Task: estimate the transition-state theory on rev-vdW-DF2//r²SCAN+rVV10 result for the reaction O-H* + HfCp(OMe)3 → O-Hf(OMe)3* + CpH (HfCp(OMe)3 = (cyclopentadienyl)trimethoxohafnium) at a full inhibitor layer of bis(dimethylamino)dimethylsilane (bound by SiMe2(NMe2)2 + H* → SiC4H12N* + C2H7N; 1.7 per nm²) on OH-terminated amorphous HfO<sub>2</sub> (6.7 OH nm⁻²) (surface cell area 1.19 nm², p = 10 Pa) (remark: not checked against measurements; one patch of a glass that a learned potential made; with estimated vibrations).
Answer: decadic logarithm of the rate coefficient in s⁻¹ for reaction out of the adsorbed state at 250 °C -4.6

Task: estimate the DFT-r2SCAN result for a Zn atom (bonded to 4 O; 3.76 Å from the defect) at an O vacancy holding one H (charge +1; as H on metal; the missing O was bonded to 1 Ga and 3 Zn; nearest metals Zn at 1.8 Å, Zn at 1.9 Å, Zn at 2.6 Å, Ga at 3.0 Å and In at 3.4 Å) in amorphous InGaZnO<sub>4</sub> (a-InGaZnO<sub>4</sub>) (remark: such values missed their lab check; a learned potential made the glass).
Answer: ⁶⁷Zn C_Q 28.7 MHz and electric-field-gradient (EFG) asymmetry η 0.56

Task: estimate the transition-state theory on HSE06-D3(BJ)//r²SCAN+rVV10 result for the reaction O-H* + RuCp2 → O-Ru(C5H5)* + CpH (RuCp2 = bis(cyclopentadienyl)ruthenium) at a full inhibitor layer of (dimethylamino)trimethylsilane (bound by SiMe3(NMe2) + H* → SiC3H9* + C2H7N; 2.8 per nm²), less one molecule per cell, on OH-terminated amorphous SiO<sub>2</sub> (4.1 OH nm⁻²) (surface cell area 1.45 nm², p = 10 Pa) (remark: not checked against measurements; one patch of a glass that a learned potential made; the slab has a lower form; with estimated vibrations).
Answer: lg(r<sub>net</sub> / s⁻¹) per site, competing pathways excluded, T = 150 °C -22.4, lg(r<sub>net</sub> / s⁻¹) per site, competing pathways excluded, T = 250 °C -18.2 and lg(r<sub>net</sub> / s⁻¹) per site, competing pathways excluded, T = 350 °C -15.4

Q: What does rev-vdW-DF2 give for the reaction cyclo[CH2CH2CH2CH2CH2]* → cyclo[CH2CH2CH2CH2CH]* + H* on Ru(0001) (remark: this method missed its lab check)?
A: The activation energy from the adsorbed reactant is 0.63 eV and the E<sub>TS</sub> − E(gas-phase reactant) is 0.01 eV.

Task: estimate the r²SCAN+rVV10 result for TaCl<sub>5</sub>/Si(100)-(2×1)-H (one H bonded to each dimer atom) (undissociated, 0.85 molecules/nm²) (remark: not checked against measurements).
Answer: adsorbate binding energy E<sub>b</sub> (more negative = stronger binding) -0.75 eV